Task: estimate the DFT-HSE06 result for ordered Sn0.5Ge0.5O2 (space group P3_121, trigonal).
Answer: calculated minimum direct energy gap 4.32 eV